Calculated properties

Fe8Co3Ni (P4/mmm) was studied in r²SCAN, where its E_form equals -0.13 eV atom⁻¹. LaCuO2 (P63/mmc) was studied in r²SCAN+U, where its E_form equals -2.57 eV atom⁻¹. tin(II) tetrafluoroborate (Sn(BF4)2) (C2) was studied in HSE06+D3, where its E_form equals -2.82 eV atom⁻¹. Cs3MgTiBr9 (P6322) was studied in r²SCAN, where its E_form equals -1.80 eV atom⁻¹. Within r²SCAN, ScH3 (R-3c) is found to have an E_form of -0.26 eV atom⁻¹. NaCl-type silver iodide was studied in optB86b-vdW, where its E_form equals -0.16 eV atom⁻¹. When AgI (phase not stated) is measured, the formation enthalpy is -61.84 kJ/mol (298 K). Within r²SCAN, Ti2B2C (R-3m) is found to have an E_form of -1.05 eV atom⁻¹. Within r²SCAN+U, K4HgNiO4 (I41/amd) is found to have an E_form of -1.27 eV atom⁻¹. Li2Ba2GeSbS2 (P-4m2) was studied in vdW-DF3-opt2, where its E_form equals -1.28 eV atom⁻¹. Within r²SCAN, zinc diarsenide (ZnAs2) (P41212) is found to have an E_form of -0.22 eV atom⁻¹. In the lab, ZnAs2 (P21/c) shows a formation enthalpy of -10 kcal/mol (298 K). Within r²SCAN, CsRbGa2TaO5(AsO4) (P21) is found to have an E_form of -2.21 eV atom⁻¹. Within r²SCAN+rVV10, ordered In0.5Ga0.5S (Pmn21) is found to have an E_form of -0.69 eV atom⁻¹.